formula & symmetry & case & method & remark & isotropic ⁶⁷Zn hyperfine coupling a [MHz] & axial ⁶⁷Zn hyperfine coupling b (A∥ = a + 2b) [MHz] \\
\hline
IGZO & P2/m & complex formed by an In vacancy and a W-on-In substitution (V(In)–W(In)), Ga and Zn ordered in rows, charge +2, spin 1, on the In site with 6 O at a mean 2.19 Å and the In site with 6 O at a mean 2.19 Å, about C2 symmetry, nucleus: Zn with 5 O at 1.95 to 2.18 Å, 2.04 Å from the atom with the most spin, mean of 2 alike & hybrid DFT (HSE06) & the isotropic part lacks core polarization & -10.1 & 1.27 \\